the hexagonal zirconium monoxide(10-11) surface (thickness t = 10.4 Å) was studied in r2SCAN, where its work function equals 3.14 eV.
Within HSE06, the (110) surface of Sc5Rh4Sn (P4/mmm) (4.4 Å film) is found to have a work function of 3.64 eV.
the YSc2Al(110) surface (P4mm) (thickness t = 7.0 Å) was studied in PBEsol, where its work function equals 3.27 eV.
Within PBEsol, a (10-10) film of V6Au (about 10 Å thick ({541} on the underlying cubic axes), with Nb for the outermost V) is found to have a work function of 4.24 eV.
Within r2SCAN+D3(BJ), a sheet of Zr4Se3Te5 (Pm) (1 layer) is found to have a work function of 4.94 eV.
the Mg6Pd2Zn(11-20) surface (P-3m1) (thickness t = 4.6 Å) was studied in HISS, where its work function equals 3.53 eV.
Within optPBE-vdW, the ZrAgAl(100) surface (I4mm) (thickness t = 10.6 Å) is found to have a work function of 4.03 eV.
Within LDA, the CaSn2Bi2(10-11) surface (R-3m) (thickness t = 11.6 Å) is found to have a work function of 4.45 eV.
Within HSEsol, the (10-10) surface of FeCo3Pd2 (P-3m1) (6.8 Å film) is found to have a work function of 4.56 eV.
Within r2SCAN+SOC, the (101) surface of MoIr2 (I41/amd) (7.6 Å film) is found to have a work function of 4.88 eV.
the SrAu3Sn3(010) surface (Pmmn) (thickness t = 11.2 Å) was studied in SOGGA, where its work function equals 3.94 eV.
Within r2SCAN, the (10-10) surface of W2Co3Ni3 (R32) (7.7 Å film) (remark: doubtful) is found to have a work function of 4.71 eV.
Within optB86b-vdW, the (100) surface of BaNiAuP (P4/nmm) (7.7 Å film) is found to have a work function of 3.58 eV.
The (110) surface of MnAu8Cu2 (C2/m) (7.7 Å film) was studied in HSE06, where its work function equals 4.66 eV.
the WMoPt4(110) surface (P4/mmm) (thickness t = 7.8 Å) was studied in PBEsol, where its work function equals 5.10 eV.
the Ag5Sn(010) surface (C2/m) (thickness t = 8.8 Å) was studied in r2SCAN (remark: doubtful), where its work function equals 3.92 eV.
A neutral Ca vacancy in a sheet of CaO4Cl2 (28-atom cell) was studied in TM, where its work function equals 4.58 eV.
The (10-10) surface of Mg2Ni3P (P63/mmc) (12.7 Å film) was studied in BEEF-vdW, where its work function equals 4.20 eV.
Within HSE06, the Sc2HfPd3Ge3(010) surface (Amm2) (thickness t = 17.4 Å) is found to have a work function of 3.55 eV.
The (100) surface of Pt7Sn3 (C2/m) (15.2 Å film) was studied in N12, where its work function equals 4.15 eV.
Within r2SCAN, the Sc3Zn2Ga(11-20) surface (P-3m1) (thickness t = 7.0 Å) is found to have a work function of 3.99 eV.
the CoNiInSb(100) surface (P21) (thickness t = 14.6 Å) was studied in r2SCAN, where its work function equals 4.44 eV.
The (110) surface of SrRhAuGa2 (P4/nmm) (4.4 Å film) was studied in rev-vdW-DF2, where its work function equals 3.99 eV.
Within HSEsol, the TiRh3(111) surface (Pm-3m) (thickness t = 13.2 Å) is found to have a work function of 4.60 eV.
Within r2SCAN, the (100) surface of Sc5Al3 (I4/mmm) (8.7 Å film) is found to have a work function of 3.43 eV.
Within HSE06, the (11-20) surface of HfSnS2 (R-3m) (13.9 Å film) is found to have a work function of 4.21 eV.
Within PBEsol, a (110) film of MnNi3Ga (about 8 Å thick (on the ordered crystal's own axes), with Pt for the outermost Ni) (remark: doubtful: the cells may differ in a second way, such as a distortion that only some of them made, so their differences needn't come from the stated change) is found to have a work function of 4.65 eV.
Within optB86b-vdW, a film with its surfaces parallel to the (10-10) planes of Y3RhGa3Sn2 (ca. 12 Å thick, in the ordered crystal's own setting) is found to have a work function of 3.56 eV.
Within PBEsol, a film with its surfaces parallel to the (11-20) planes of BaAuSn (approx. thickness 12 Å, Si instead of the outermost Sn) is found to have a work function of 3.16 eV.
the Sr3Au2Sn(101) surface (P4/mmm) (thickness t = 3.6 Å) was studied in r2SCAN, where its work function equals 2.81 eV.
Within r2SCAN, the IrNi5(010) surface (Cm) (thickness t = 7.6 Å) is found to have a work function of 4.42 eV.
Within N12, the BaMgAg(100) surface (I4/mmm) (thickness t = 9.4 Å) is found to have a work function of 2.49 eV.